DFT results

Compound & Symmetry & Method & Remark & Mixing energy relative to Sb and As in the Imma structure [meV/atom] \\
\hline
SbAs & Imm2, No. 44 & LDA & doubtful: it includes the strain energy of another functional's geometry & -14.02 \\